Calculated properties

crystal	symmetry	case	method	Ag acceptor level above the valence band maximum [eV]	depth ΔE of the deepest defect level from the closer of Ec and Ev [eV]
orthorhombic CdAl₂SiP₄	No. 31	Ag-on-Cd substitution (AgCd)	r2SCAN+rVV10, against HSE06's band edges	0.53	0.53